Simulation summary

- GaAlNP [R3m, no. 160]: HSE06 hybrid DFT E_f -0.46 eV atom⁻¹
- zinc oxide, -0.5% axial strain in the [1-100] direction: GGA-PBEsol E_strained − E_unstrained 0.105 meV/atom, applied uniaxial stress (σ > 0 for tension) -0.568 GPa
- MgMnPt2 [Cmmm, no. 65]: OFR2 net magnetic moment μ 1.11 Bohr magnetons per atom
- YScCSe [P-3m1, no. 164]: PET-MAD-S 1.6 (machine-learned potential) shear modulus (VRH average) 76.49 GPa, isotropic Young's modulus in the Voigt–Reuss–Hill (VRH) scheme 182.6 GPa, stiffness matrix element C11 197.0 GPa, stiffness matrix element C12 46.38 GPa, stiffness matrix element C13 46.28 GPa, stiffness matrix element C33 223.9 GPa
- Nb2WRuC4 [P3m1]: GGA-PBEsol (remark: without LO-TO splitting) highest Γ-point phonon frequency 728 1/cm
- Ba2CN2BrI [Cm]: DFT-LDA m_e* 0.42 m0
- ScCd2 [P6/mmm, no. 191]: HSE06 hybrid DFT cell volume per atom 22.0 Å^3/atom
- Ti4Al3 [P6/mmm, no. 191], strained +3% in shear between [1-100] and [0001]: r2SCAN meta-GGA lowest Γ-point phonon frequency excluding acoustic modes (imaginary reported as negative) 165.6 1/cm